Simulation summary

When an isolated slab with 8 metal-atom layers built from bulk ferroelectric Pca21 HfO2 in the (101) orientation (polar axis c, with 1 × (O added as a peroxide) on each face per 36 Å² cell) is calculated with r²SCAN+rVV10 (remark: not checked against measurements; it may have no barrier to the lower form; only metastable), the spacing between cation layers 1 and 2 (counted from the polarization's positive face) is 1.478 Å, the spacing between cation layers 2 and 3 (counted from the polarization's positive face) is 1.965 Å, the spacing between cation layers 3 and 4 (counted from the polarization's positive face) is 1.734 Å, the spacing between cation layers 4 and 5 (counted from the polarization's positive face) is 1.830 Å, the spacing between cation layers 5 and 6 (counted from the polarization's positive face) is 1.857 Å and the spacing between cation layers 6 and 7 (counted from the polarization's positive face) is 1.909 Å.
When a free-standing (010) film of 6 cation layers cut from polar orthorhombic (Pca21) Hf0.5Zr0.5O2 (polar axis c, Hf and Zr in alternate planes, at -3% biaxial strain, bare) is calculated with r²SCAN+rVV10 (remark: not checked against measurements), the spacing between cation layers 1 and 2 (counted from the surface, mean of both faces) is 2.647 Å, the spacing between cation layers 2 and 3 (counted from the surface, mean of both faces) is 2.741 Å and the spacing between cation layers 3 and 4 (counted from the surface, mean of both faces) is 2.408 Å.
When a free-standing (101) film of 4 cation layers cut from polar orthorhombic (Pca21) ZrO2 (polar axis c, with 1 × (OH⁻ added on the positive face and H⁺ added on the negative face) per 37 Å² cell) is calculated with r²SCAN+rVV10 (remark: not checked against measurements), the spacing between cation layers 1 and 2 (counted from the polarization's positive face) is 1.616 Å, the spacing between cation layers 2 and 3 (counted from the polarization's positive face) is 1.954 Å and the spacing between cation layers 3 and 4 (counted from the polarization's positive face) is 1.606 Å.